{"compound": "AcYFr2S4", "space_group": "R-3m", "method": "HSE06", "computed energy band gap [eV]": 3.23}